Simulation summary

We ran r²SCAN+rVV10//rev-vdW-DF2 on the reaction Ru(C2H5)Cp(CO)2* → Ru(C2H4)Cp(CO)2* + H* on Ru(10-15) (remark: the same calculation in rev-vdW-DF2 missed its lab check) and found that its reaction barrier measured from the adsorbed reactant is 1.19 eV and its transition-state energy relative to the gas-phase reactant is -2.82 eV.
When the reaction Mo((CH3)3CN)2(N(CH3)2)2* → Mo(CH3C(CH2)(CH3)N)((CH3)3CN)(N(CH3)2)2* + H* on Mo(110) precovered with 3.4 N(CH3)2 per nm² (1.75 nm² cell) is calculated with optB88-vdW//rev-vdW-DF2 (remark: the same calculation in rev-vdW-DF2 missed its lab check on clean surfaces' barriers; the layer rearranges into a higher form than its reference, and a lower one may exist), the reaction barrier measured from the adsorbed reactant is 1.12 eV and the transition-state energy relative to the gas-phase reactant is 0.21 eV.